Zr3Te2S4(0001) [#156] by the study of adsorption in HSE06 (starting from r²SCAN+rVV10's structures) (remark: on one of two sides that nearly tie) -> HSE06-calculated hydrogen adsorption energy ΔE_H 0.98 eV
AgMgInSe3 [#8] by r²SCAN+rVV10 -> heat of formation -0.80 eV atom⁻¹
Co6Ge2B(1 0 2) [#38] by DFT-r2SCAN -> r²SCAN adsorption energy E_ads of molecularly adsorbed H2O -0.47 eV
CdSiP2 [#115] by DFT-r2SCAN -> net magnetic moment μ 0.00 μB/atom
Mg3ZnSe4 [P-43m], interstitial Se by the study of a defect in DD-RSH-CAM (with r²SCAN+rVV10's lattice and size correction) -> donor level below the CBM (DD-RSH-CAM) 3.16 eV, E_A − E_VBM of the defect (DD-RSH-CAM) 3.26 eV, deepest defect level from the nearest band edge (DD-RSH-CAM) 0.94 eV
Zr5O2N [#15] by DFT-r2SCAN -> elongation ratio of the Wulff shape 1.11, flatness of the equilibrium crystal shape 1.01, area fraction of the dominant facet family in the Wulff shape 22.8 %, average surface energy of the equilibrium crystal shape 1.81 J/m^2, formation energy of a 5-nanometer particle -1.723 eV atom⁻¹, sphericity Ψ of the equilibrium particle shape 0.95
Y3Pt2Ge3 [Cmcm], interstitial He by DFT-r2SCAN (remark: in a cell of 32 atoms) -> He–host binding energy for a single guest atom -1.45 eV, relaxation volume Ω_rel of an interstitial helium atom 3.3 Å3
CsSm2CuSe4 [#63], gap: HSE06, wavelength: 589, thickness: 500 by r²SCAN with independent particles and HSE06's gap, where absorption reaches 1 per μm (remark: by direct transitions alone, 1.23 eV above the indirect gap) -> E(α = 1 μm⁻¹) 2.91 eV
Cu4Al(1 1 1) [#198] by the study of adsorption in BEEF-vdW (on RPBE's structures) -> BEEF-vdW error estimate for E_ads(S) 0.12 eV
Mo16Ni31Ir [Fmm2] by DFT-PBEsol -> shear modulus 108 GPa, Young's modulus (Y) 285 GPa
Ti3Ru4Si [R-3m], (01-18) surface by DFT-r2SCAN -> work function 4.53 eV
LuZnFeO4 [#160] by r²SCAN+U -> heat of formation -2.48 eV atom⁻¹